DFT results

We ran r²SCAN on H interstitial in 3:1:2 (In:Si:Zn) amorphous In-Si-Zn oxide (remark: a learned potential made the glass; not checked against measurements; some of its traps are shallow in r2SCAN, and may ionise in a larger cell) and found that its between-site standard deviation of E$_{OH}$ − E$_{hydride}$ (charge state -1, OH adjacent to two trapped electrons) is 0.35 eV.
When a carbon–titanium defect pair (C$_{\mathrm{Si}}$–Ti$_{\mathrm{Si}}$) in β-Si$_{3}$N$_{4}$ (total magnetic moment 0 μB for q = -2 and 1 μB for q = -3, metastable configuration at q = -3) is calculated with r²SCAN (remark: the spin is unsure), the generalised configuration coordinate offset ΔQ between the -2 and -3 charge states is 1.52 amu^½ Å and the largest atomic displacement between the -2 and -3 charge states is 0.19 angstrom.